When AlIn6P2As5 in R3m, rhombohedral is calculated with HSE06 hybrid DFT, the theoretical widest gap near the Fermi level is 0.861 eV and the theoretical gap between filled and empty levels is 0.861 eV.